DFT results

According to HSE06 hybrid DFT, ZnSi$_{7}$P$_{2}$ (space group P$\bar{4}$m2, #115) has a minimum vertical separation between the two lowest conduction bands near the CBM (HSE06, up to 5 eV) of 0.05 eV.

At the HSE06 hybrid DFT level, Cd$_{3}$Te$_{2}$S (space group P31m, #157) (carriers: both) shows a minimum vertical separation between the two lowest conduction bands near the CBM (HSE06, up to 5 eV) of 1.52 eV, a hole mass m$_{h}$ along the lowest-mass direction with the HSE06 hybrid functional of 0.25 m0, a HSE06-calculated hole mass m$_{h}$ along the highest-mass direction of 3.04 m0, an assured valence-band density of states effective mass at the HSE06 level of 0.50 m0, a hole Fermi surface complexity factor (HSE06) of 1.6 and an assured N$_{v}$*K* for holes (HSE06) of 1.6.

According to HSE06 hybrid DFT, AlSi$_{3}$C$_{3}$N (space group R3m, #160) has a minimum vertical separation between the two lowest conduction bands near the CBM (HSE06, up to 5 eV) of 1.91 eV.